Computed values

ZrCdTlKS$_4$ (I222) | PET-OMat-S+D3(BJ) (machine-learned potential) (remark: without LO-TO splitting) | ω$_{max}$(Γ) 347 cm⁻¹
Mn$_6$O (P$\bar{3}$1m) | PBEsol+DMFT | largest long-lived d-shell local moment in the paramagnetic state 0.617 Bohr magnetons | largest instantaneous d-electron local moment 2.172 Bohr magnetons | quasiparticle mass renormalization 1.825
AuFeY$_2$ (P4/mmm) | HSE06 (remark: doubtful) | near-Fermi-level density of states (DOS, window half-width ≈ 0.2 eV) 0.445 states/eV per atom | highest spin moment of any atom 2.729 Bohr magnetons
PbH3BrClF (Pnma), at 1 GPa | HSE06+D3(BJ) | electron band mass 1.01 m0
MoTi$_3$Se$_6$ (R$\bar{3}$) | PBEsol+DMFT | largest long-lived d-shell local moment in the paramagnetic state 1.341 Bohr magnetons | largest instantaneous d-electron local moment 2.112 Bohr magnetons
Y$_2$SbTe (P4/mmm) | r2SCAN | D$_{calc}$ 5.997 g/cm3 | avg. NN distance r$_{NN}$ 3.089 Å
Ga$_2$HgCoSr (P4/mmm) | LDA | atomic volume 20.3 A^3/atom
CuSr (R$\bar{3}$m), +1.5% equibiaxial strain in (0001) | SCAN | near-Fermi-level density of states (DOS, window half-width ≈ 0.2 eV) 0.550 states/eV per atom | average Fermi velocity 5.355 10⁵ m/s
PtHf$_2$Ge (P2$_1$/m), under biaxial strain of +1.5% in the (001) plane, other dimensions fixed | PET-OMat-S (machine-learned potential) | strain-induced change in total energy 8.429 meV/atom | mean in-plane stress (negative in compression) 4.559 GPa
Heusler MnNi2Sb (Fm-3m) | LDA | magnetic moment 0.94 Bohr magnetons per atom [experiment: saturation moment per atom = 0.825 μB]
PtIrGe$_2$Si$_2$ (R$\bar{3}$m) | LDA (remark: doubtful: it includes the strain energy of another functional's geometry) | enthalpy of formation -0.41 eV atom⁻¹
Zr$_2$TiC$_2$ (Immm) | AM05 | near-Fermi-level density of states (DOS, window half-width ≈ 0.2 eV) 0.522 states/eV per atom